According to HSE06 (relaxed in HSE06), incorporated water (one molecule, as H2O or two hydroxyls) in amorphous In-Ga-Zn-O with [In]:[Ga]:[Zn] = 2:1:3 (at a site beside a void where it rests at charge 0 as two hydroxyls, with O bonded to Zn at 1.97 Å, Zn at 2.08 Å, In at 2.26 Å, and O bonded to Ga at 1.84 Å, Zn at 2.04 Å) (remark: a learned potential made the glass; not checked against measurements, and a related check on crystals missed; one site in one model) has a relative energy of the two-OH form (intact molecule taken as zero) of -0.25 eV. According to HISS, an extra H2O (molecular or dissociated to form two hydroxyls) in amorphous Ga2O3 (at a site beside a void where it rests at charge 0 as two hydroxyls, with O bonded to Ga at 1.88 Å, Ga at 1.95 Å, and O bonded to Ga at 1.99 Å, Ga at 2.03 Å) (remark: a learned potential made the glass; not checked against measurements, and a related check on crystals missed; one site in one model; includes a lasting rearrangement of the glass) has a relative energy of the two-OH form (intact molecule taken as zero) of -0.45 eV. At the HSE06 hybrid DFT level, incorporated water (one molecule, as H2O or two hydroxyls) in amorphous In-Ga-Zn-O with [In]:[Ga]:[Zn] = 1:3:2 (at a site beside a void where it rests at charge 0 as two hydroxyls, with O bonded to Ga at 1.89 Å, Zn at 2.00 Å, Zn at 2.28 Å, and O bonded to Ga at 1.94 Å, Zn at 1.99 Å) (remark: a learned potential made the glass; not checked against measurements, and a related check on crystals missed; one site in one model) shows a relative energy of the two-OH form (intact molecule taken as zero) of -0.91 eV. At the HSE06 hybrid DFT level, incorporated water (one molecule, as H2O or two hydroxyls) in amorphous In-Ga-Zn-O with [In]:[Ga]:[Zn] = 4:2:3 (at a site beside a void where it rests at charge 0 as two hydroxyls, with O bonded to In at 2.21 Å, In at 2.24 Å, Zn at 2.44 Å, and O bonded to In at 2.17 Å, In at 2.21 Å) (remark: a learned potential made the glass; not checked against measurements, and a related check on crystals missed; one site in one model) shows a relative energy of the two-OH form (intact molecule taken as zero) of -0.37 eV. According to HSE06 (relaxed in HSE06), one added water molecule (whole or as two hydroxyls) in amorphous InGaZnO4 (cooled at 270 K/ps) (at a site beside a void where it rests at charge 0 as two hydroxyls, with O bonded to Ga at 1.91 Å, In at 2.22 Å, Zn at 2.35 Å, and O bonded to Zn at 2.00 Å, Zn at 2.06 Å, In at 2.25 Å) (remark: a learned potential made the glass; not checked against measurements, and a related check on crystals missed; one site in one model; includes a lasting rearrangement of the glass) has a relative energy of the two-OH form (intact molecule taken as zero) of -1.05 eV. According to HSE06 hybrid DFT, one added water molecule (whole or as two hydroxyls) in amorphous In-Ga oxide (In:Ga = 3:1) (mean over sites beside voids) (remark: a learned potential made the glass; not checked against measurements, and a related check on crystals missed) has a relative energy of the two-OH form (intact molecule taken as zero) of -0.64 eV. At the HISS level, one added water molecule (whole or as two hydroxyls) in amorphous Ga-Zn oxide (Ga:Zn = 2:1) (at a site beside a void where it rests at charge 0 as two hydroxyls, with O bonded to Zn at 2.03 Å, Zn at 2.10 Å, Zn at 2.11 Å, and O bonded to Ga at 1.88 Å, Zn at 2.09 Å) (remark: a learned potential made the glass; not checked against measurements, and a related check on crystals missed; one site in one model) shows a relative energy of the two-OH form (intact molecule taken as zero) of -0.20 eV. According to r2SCAN meta-GGA, incorporated water (one molecule, as H2O or two hydroxyls) in amorphous In-Ga-Zn-O with [In]:[Ga]:[Zn] = 1:3:6 (at a site beside a void where it rests at charge 0 as two hydroxyls, with O bonded to Zn at 1.95 Å, Zn at 1.99 Å, Ga at 2.29 Å, and O bonded to Zn at 1.95 Å, Zn at 2.02 Å) (remark: a learned potential made the glass; not checked against measurements, and a related check on crystals missed; one site in one model) has a relative energy of the two-OH form (intact molecule taken as zero) of 0.00 eV. At the HSE06 hybrid DFT level, one added water molecule (whole or as two hydroxyls) in amorphous Ga-Zn oxide (Ga:Zn = 1:2) (at a site beside a void where it rests at charge 0 as two hydroxyls, with O bonded to Ga at 1.87 Å, Zn at 1.98 Å, and O bonded to Zn at 1.95 Å, Zn at 2.03 Å, Zn at 2.05 Å) (remark: a learned potential made the glass; not checked against measurements, and a related check on crystals missed; one site in one model; includes a lasting rearrangement of the glass) shows a relative energy of the two-OH form (intact molecule taken as zero) of -0.71 eV. According to HSE06 (relaxed in HSE06), one added water molecule (whole or as two hydroxyls) in amorphous In-Ga-Zn oxide (In:Ga:Zn = 2:1:2) (at a site beside a void where it rests at charge 0 as two hydroxyls, with O bonded to Zn at 2.09 Å, In at 2.25 Å, In at 2.29 Å, and O bonded to Zn at 1.95 Å, In at 2.30 Å) (remark: a learned potential made the glass; not checked against measurements, and a related check on crystals missed; one site in one model) has a relative energy of the two-OH form (intact molecule taken as zero) of -0.14 eV. At the r2SCAN meta-GGA level, one added water molecule (whole or as two hydroxyls) in amorphous In-Ga oxide (In:Ga = 1:1) (at a site beside a void where it rests at charge 0 as two hydroxyls, with O bonded to In at 2.16 Å, In at 2.16 Å, Ga at 2.17 Å, and O bonded to Ga at 2.09 Å, In at 2.18 Å) (remark: a learned potential made the glass; not checked against measurements, and a related check on crystals missed; one site in one model) shows a relative energy of the two-OH form (intact molecule taken as zero) of -0.08 eV. At the HISS level, one added water molecule (whole or as two hydroxyls) in amorphous In-Ga-Zn oxide (In:Ga:Zn = 2:3:1) (at a site beside a void where it rests at charge 0 as two hydroxyls, with O bonded to Ga at 1.85 Å, Ga at 2.09 Å, and O bonded to Ga at 1.91 Å, Zn at 2.09 Å) (remark: a learned potential made the glass; not checked against measurements, and a related check on crystals missed; one site in one model) shows a relative energy of the two-OH form (intact molecule taken as zero) of -0.63 eV. According to DD-PBE0, one added water molecule (whole or as two hydroxyls) in amorphous Ga-Zn oxide (Ga:Zn = 1:5) (mean over sites beside voids) (remark: a learned potential made the glass; not checked against measurements, and a related check on crystals missed) has a relative energy of the two-OH form (intact molecule taken as zero) of -0.74 eV. According to DD-PBE0, one added water molecule (whole or as two hydroxyls) in amorphous In-Ga-Zn oxide (In:Ga:Zn = 1:4:1) (at a site beside a void where it rests at charge 0 as two hydroxyls, with O bonded to Ga at 1.90 Å, Zn at 2.08 Å, In at 2.38 Å, and O bonded to Zn at 1.96 Å, Zn at 2.11 Å, In at 2.28 Å) (remark: a learned potential made the glass; not checked against measurements, and a related check on crystals missed; one site in one model; includes a lasting rearrangement of the glass) has a relative energy of the two-OH form (intact molecule taken as zero) of -0.13 eV. According to HSE06 hybrid DFT, incorporated water (one molecule, as H2O or two hydroxyls) in amorphous In-Ga-Zn-O with [In]:[Ga]:[Zn] = 5:1:3 (at a site beside a void where it rests at charge 0 as two hydroxyls, with O bonded to In at 2.09 Å, In at 2.21 Å, and O bonded to Zn at 2.06 Å, In at 2.16 Å, In at 2.45 Å) (remark: a learned potential made the glass; not checked against measurements, and a related check on crystals missed; one site in one model; includes a lasting rearrangement of the glass) has a relative energy of the two-OH form (intact molecule taken as zero) of -1.12 eV. According to HISS, incorporated water (one molecule, as H2O or two hydroxyls) in amorphous In-Ga-Zn-O with [In]:[Ga]:[Zn] = 1:2:1 (at a site beside a void where it rests at charge 0 as two hydroxyls, with O bonded to Ga at 1.92 Å, Ga at 2.03 Å, and O bonded to Ga at 1.92 Å, Ga at 2.03 Å) (remark: a learned potential made the glass; not checked against measurements, and a related check on crystals missed; one site in one model; includes a lasting rearrangement of the glass) has a relative energy of the two-OH form (intact molecule taken as zero) of -0.21 eV. At the r2SCAN meta-GGA level, incorporated water (one molecule, as H2O or two hydroxyls) in amorphous In-Ga-Zn-O with [In]:[Ga]:[Zn] = 1:1:4 (mean over sites beside voids) (remark: a learned potential made the glass; not checked against measurements, and a related check on crystals missed) shows a relative energy of the two-OH form (intact molecule taken as zero) of -0.63 eV. According to HSE06 (relaxed in HSE06), incorporated water (one molecule, as H2O or two hydroxyls) in amorphous In-Ga-Zn-O with [In]:[Ga]:[Zn] = 3:1:2 (at a site beside a void where it rests at charge 0 as two hydroxyls, with O bonded to Ga at 2.10 Å, In at 2.31 Å, In at 2.42 Å, and O bonded to Ga at 1.93 Å, In at 2.12 Å, Zn at 2.40 Å) (remark: a learned potential made the glass; not checked against measurements, and a related check on crystals missed; one site in one model; includes a lasting rearrangement of the glass) has a relative energy of the two-OH form (intact molecule taken as zero) of -0.82 eV. At the DD-PBE0 level, one added water molecule (whole or as two hydroxyls) in amorphous In-Ga oxide (In:Ga = 1:2) (mean over sites beside voids) (remark: a learned potential made the glass; not checked against measurements, and a related check on crystals missed) shows a relative energy of the two-OH form (intact molecule taken as zero) of -0.79 eV. According to r2SCAN meta-GGA, one added water molecule (whole or as two hydroxyls) in amorphous In-Zn oxide (In:Zn = 1:3) (at a site beside a void where it rests at charge 0 as two hydroxyls, with O bonded to Zn at 2.01 Å, Zn at 2.04 Å, Zn at 2.06 Å, and O bonded to Zn at 2.04 Å, Zn at 2.08 Å, Zn at 2.09 Å) (remark: a learned potential made the glass; not checked against measurements, and a related check on crystals missed; one site in one model) has a relative energy of the two-OH form (intact molecule taken as zero) of -1.20 eV. At the HSE06 hybrid DFT level, one added water molecule (whole or as two hydroxyls) in amorphous In-Ga-Zn oxide (In:Ga:Zn = 5:1:6) (mean over sites beside voids) (remark: a learned potential made the glass; not checked against measurements, and a related check on crystals missed) shows a relative energy of the two-OH form (intact molecule taken as zero) of -0.52 eV. At the r2SCAN meta-GGA level, one added water molecule (whole or as two hydroxyls) in amorphous Ga-Zn oxide (Ga:Zn = 5:1) (at a site beside a void where it rests at charge 0 as two hydroxyls, with O bonded to Ga at 1.93 Å, Ga at 2.10 Å, and O bonded to Ga at 1.90 Å, Ga at 1.97 Å) (remark: a learned potential made the glass; not checked against measurements, and a related check on crystals missed; one site in one model) shows a relative energy of the two-OH form (intact molecule taken as zero) of -0.05 eV. At the HSE06 hybrid DFT level, incorporated water (one molecule, as H2O or two hydroxyls) in amorphous In-Ga-Zn-O with [In]:[Ga]:[Zn] = 2:1:1 (at a site beside a void where it rests at charge 0 as two hydroxyls, with O bonded to Zn at 2.07 Å, In at 2.16 Å, In at 2.55 Å, and O bonded to Zn at 1.99 Å, In at 2.10 Å) (remark: a learned potential made the glass; not checked against measurements, and a related check on crystals missed; one site in one model; includes a lasting rearrangement of the glass) shows a relative energy of the two-OH form (intact molecule taken as zero) of -0.69 eV. According to HSE06 hybrid DFT, one added water molecule (whole or as two hydroxyls) in amorphous Ga-Zn oxide (Ga:Zn = 1:1) (at a site beside a void where it rests at charge 0 as two hydroxyls, with O bonded to Zn at 1.96 Å, Zn at 2.02 Å, Zn at 2.14 Å, and O bonded to Zn at 1.95 Å, Zn at 1.99 Å, Zn at 2.35 Å) (remark: a learned potential made the glass; not checked against measurements, and a related check on crystals missed; one site in one model) has a relative energy of the two-OH form (intact molecule taken as zero) of -0.13 eV. According to DD-PBE0, incorporated water (one molecule, as H2O or two hydroxyls) in amorphous In-Ga-Zn-O with [In]:[Ga]:[Zn] = 3:1:1 (at a site beside a void where it rests at charge 0 as two hydroxyls, with O bonded to In at 2.15 Å, In at 2.18 Å, Zn at 2.24 Å, and O bonded to In at 2.12 Å, In at 2.29 Å) (remark: a learned potential made the glass; not checked against measurements, and a related check on crystals missed; one site in one model) has a relative energy of the two-OH form (intact molecule taken as zero) of -0.51 eV. According to DD-PBE0, one added water molecule (whole or as two hydroxyls) in amorphous In-Ga-Zn oxide (In:Ga:Zn = 10:1:1) (at a site beside a void where it rests at charge 0 as two hydroxyls, with O bonded to Zn at 2.11 Å, In at 2.16 Å, In at 2.26 Å, and O bonded to Zn at 2.10 Å, In at 2.14 Å, In at 2.39 Å) (remark: a learned potential made the glass; not checked against measurements, and a related check on crystals missed; one site in one model; includes a lasting rearrangement of the glass) has a relative energy of the two-OH form (intact molecule taken as zero) of -1.00 eV. At the HSE06 (relaxed in HSE06) level, one added water molecule (whole or as two hydroxyls) in amorphous In-Ga-Zn oxide (In:Ga:Zn = 1:1:2) (at a site beside a void where it rests at charge 0 as two hydroxyls, with O bonded to Ga at 1.86 Å, In at 2.21 Å, and O bonded to Zn at 1.96 Å, Zn at 2.11 Å, In at 2.22 Å) (remark: a learned potential made the glass; not checked against measurements, and a related check on crystals missed; one site in one model) shows a relative energy of the two-OH form (intact molecule taken as zero) of -0.94 eV. According to HSE06 hybrid DFT, one added water molecule (whole or as two hydroxyls) in amorphous In-Ga-Zn oxide (In:Ga:Zn = 4:1:1) (at a site beside a void where it rests at charge 0 as two hydroxyls, with O bonded to In at 2.25 Å, In at 2.28 Å, In at 2.46 Å, and O bonded to In at 2.30 Å, In at 2.36 Å, In at 2.43 Å, In at 2.55 Å) (remark: a learned potential made the glass; not checked against measurements, and a related check on crystals missed; one site in one model) has a relative energy of the two-OH form (intact molecule taken as zero) of -1.10 eV. According to DD-PBE0, incorporated water (one molecule, as H2O or two hydroxyls) in amorphous In-Ga-Zn-O with [In]:[Ga]:[Zn] = 3:2:1 (at a site beside a void where it rests at charge 0 as two hydroxyls, with O bonded to In at 2.11 Å, In at 2.14 Å, and O bonded to Zn at 1.99 Å, In at 2.06 Å) (remark: a learned potential made the glass; not checked against measurements, and a related check on crystals missed; one site in one model) has a relative energy of the two-OH form (intact molecule taken as zero) of -0.36 eV. At the HSE06 hybrid DFT level, one added water molecule (whole or as two hydroxyls) in amorphous In-Zn oxide (In:Zn = 5:1) (at a site beside a void where it rests at charge 0 as two hydroxyls, with O bonded to In at 2.25 Å, In at 2.33 Å, In at 2.36 Å, and O bonded to In at 2.18 Å, In at 2.28 Å, In at 2.35 Å) (remark: a learned potential made the glass; not checked against measurements, and a related check on crystals missed; one site in one model) shows a relative energy of the two-OH form (intact molecule taken as zero) of -1.21 eV. According to DD-PBE0, one added water molecule (whole or as two hydroxyls) in amorphous In-Zn oxide (In:Zn = 1:2) (at a site beside a void where it rests at charge 0 as two hydroxyls, with O bonded to In at 2.12 Å, In at 2.20 Å, and O bonded to Zn at 1.99 Å, In at 2.25 Å, In at 2.33 Å) (remark: a learned potential made the glass; not checked against measurements, and a related check on crystals missed; one site in one model) has a relative energy of the two-OH form (intact molecule taken as zero) of -0.18 eV. According to DD-PBE0, one added water molecule (whole or as two hydroxyls) in amorphous In2O3 (at a site beside a void where it rests at charge 0 as two hydroxyls, with O bonded to In at 2.20 Å, In at 2.23 Å, and O bonded to In at 2.20 Å, In at 2.35 Å, In at 2.42 Å) (remark: a learned potential made the glass; not checked against measurements, and a related check on crystals missed; one site in one model) has a relative energy of the two-OH form (intact molecule taken as zero) of -0.61 eV.